Computed values

Ir(111), with a quarter layer of O in fcc hollows (2×2), O atom (bonded to H and O, and to Ir of the surface; donating an H bond to O) of intact adsorbed H2O2, coverage 0.98 per nm²
functional: PBEsol ΔSCF on r²SCAN+rVV10 geometries
remark: not checked against measurements; at best metastable, as a reacted form is lower
core-level O 1s binding-energy shift (relative to O bonded to H and O in gaseous H2O2, after adding the adsorbate-free surface's work function): -2.03 eV

Si4O5N2 on (001)-oriented Si, O atom (bonded to 3 Si at 1.76 to 1.79 Å; 2.5 Å from the defect's centre; 2.3 Å into the Si from the interface) at interstitial H (charge +1; 0.9 Å into the Si from the interface) in a stack
functional: PBEsol ΔSCF on HSE06 geometries
remark: atoms' shifts narrowly missed their lab check; one small model of the interface; includes this model's interface dipole
core-level O 1s binding-energy shift (relative to the mean line inside the amorphous Si4O5N2 without the defect): 0.61 eV
initial-state part of the O 1s shift (relative to the mean line inside the amorphous Si4O5N2 without the defect): 1.92 eV
final-state (screening) part of the O 1s shift (relative to the mean line inside the amorphous Si4O5N2 without the defect): -1.31 eV

a-InGaZnO (In:Ga:Zn = 3:2:1), hydroxyl's O at interstitial H (charge +1)
functional: LAK ΔSCF on r²SCAN geometries
remark: a learned potential made the glass; without the cell's charged background, about 0.2 eV higher per unit of positive charge; some sites include a lasting rearrangement of the glass
core-level O 1s binding-energy shift (relative to its element's mean in the defect-free film, mean over 8 sites): 1.52 eV
core-level O 1s binding-energy shift (relative to its element's mean in the defect-free film, lowest of 8 sites): 1.26 eV
core-level O 1s binding-energy shift (relative to its element's mean in the defect-free film, highest of 8 sites): 2.06 eV

beta-Ga2O3, point defect As_O, charge -1, on the O site with 3 Ga at 1.84 to 1.94 Å, atom: O with 4 Ga at 1.83 to 2.18 Å, 3.0 Å from the defect
functional: PBEsol ΔSCF on r²SCAN geometries
remark: such values missed their lab check
core-level O 1s binding-energy shift (relative to the same site in the perfect crystal): -0.77 eV
core-level O 1s binding-energy shift (relative to the mean over O's sites in the perfect crystal): -0.66 eV

indium gallium oxide (amorphous, 1 In per 1 Ga), O atom (neighbours Ga at 1.81 Å (which has 4 O), In at 2.11 Å (5 O), In at 2.16 Å (5 O); 2.61 Å from the defect) at an O vacancy holding one H (charge +1; as H on metal; the missing O was bonded to 1 In and 3 Ga; nearest metals Ga at 1.8 Å, In at 2.0 Å, Ga at 2.5 Å, Ga at 2.7 Å and Ga at 3.0 Å)
functional: LAK ΔSCF on r²SCAN geometries
remark: not checked against measurements; a learned potential made the glass; without the cell's charged background, about 0.2 eV higher per unit of positive charge
core-level O 1s binding-energy shift (relative to its element's mean in the defect-free film): 0.02 eV

amorphous SiO2 with 4.1 Si-CH3 per nm², O atom (in C5H8O2; bonded to C, and to Si of the surface) of reacted acetylacetone (enol) (turned into C6H11O2 (with CH3 from the slab, on Si)), coverage 0.69 per nm²
functional: r²SCAN ΔSCF on r²SCAN+rVV10 geometries
remark: not checked against measurements; one small patch, and a learned potential made the glass; other products may be lower
core-level O 1s binding-energy shift (relative to O bonded to C in gaseous Hacac): 0.34 eV
initial-state part of the O 1s shift (relative to O bonded to C in gaseous Hacac): 0.69 eV
final-state (screening) part of the O 1s shift (relative to O bonded to C in gaseous Hacac): -0.35 eV

monoclinic HfO2(001) between TiN(111) electrodes, O atom (bonded to 3 Hf at 2.00 to 2.14 Å; 3.1 Å into the monoclinic HfO2(001) from the electrode's outer plane) in a stack
functional: r²SCAN ΔSCF
remark: atoms' shifts narrowly missed their lab check; one small model of the interface; the shift's zero is unsure by a few tenths of an eV
core-level O 1s binding-energy shift (relative to the mean line 3 to 5.5 Å from the metal in the monoclinic HfO2(001)): -0.53 eV

amorphous In-Ga-Zn oxide (In:Ga:Zn = 4:2:3), O atom (neighbours Ga at 1.88 Å (which has 4 O), Zn at 1.97 Å (4 O), Zn at 2.08 Å (4 O), In at 2.18 Å (6 O)), defect-free, quenched sample 5
functional: HSE06 ΔSCF on r²SCAN geometries
remark: not checked against measurements; a learned potential made the glass
core-level O 1s binding-energy shift (relative to its element's mean in the defect-free film): 0.38 eV

monoclinic InGaZnO4 (#10), Va_In–N_O pair, Ga and Zn ordered in rows, charge +2, on the In site with 6 O at 2.15 to 2.21 Å and the O site with 1 Ga at 1.94 Å and 3 In at 2.21 to 2.23 Å, atom: O with 1 N at 1.27 Å and 2 In at 2.38 to 2.45 Å, 1.3 Å from the defect
functional: HSE06 ΔSCF on r²SCAN geometries
remark: such values missed their lab check
core-level O 1s binding-energy shift (relative to the same site in the perfect crystal): 3.88 eV
core-level O 1s binding-energy shift (relative to the mean over O's sites in the perfect crystal): 3.64 eV

amorphous In-Ga-Zn oxide (In:Ga:Zn = 1:1:2), O atom (neighbours Zn at 2.00 Å (which has 5 O), Zn at 2.05 Å (4 O), In at 2.10 Å (5 O), In at 2.12 Å (5 O); H at 2.23 Å; 2.23 Å from the defect) at interstitial H (charge -1; as H on metal; nearest metals Ga at 1.6 Å, Zn at 1.9 Å, Zn at 2.3 Å, In at 3.0 Å and Zn at 3.2 Å)
functional: r²SCAN ΔSCF
remark: not checked against measurements; a learned potential made the glass; usually not the lowest form at this charge; includes a lasting rearrangement of the glass; without the cell's charged background, about 0.2 eV higher per unit of positive charge
core-level O 1s binding-energy shift (relative to its element's mean in the defect-free film): -0.10 eV

rutile GeO2, point defect Ti_Ge, charge 0, atom: O with 2 Ge at 1.88 to 1.90 Å and 1 Ti at 1.93 Å, 1.9 Å from the defect
functional: PBEsol ΔSCF on r²SCAN geometries
remark: such values missed their lab check
core-level O 1s binding-energy shift (relative to the perfect crystal): -0.33 eV

a-InGaZnO (In:Ga:Zn = 2:1:2), O atom (neighbours Ga at 1.83 Å (which has 4 O), Ga at 1.86 Å (3 O), Zn at 1.93 Å (4 O); 2.71 Å from the defect) at an O vacancy (charge 0; the missing O was bonded to 3 In and 1 Ga; nearest metals Ga at 1.8 Å, In at 2.0 Å, In at 2.4 Å, In at 2.5 Å and Ga at 3.5 Å)
functional: HSE06 ΔSCF on r²SCAN geometries
remark: not checked against measurements; a learned potential made the glass
core-level O 1s binding-energy shift (relative to its element's mean in the defect-free film): 0.50 eV